Computed values

Sc₂SbBi [Pbcm]; DFT-r2SCAN; calculated VBM–CBM gap 0.00 eV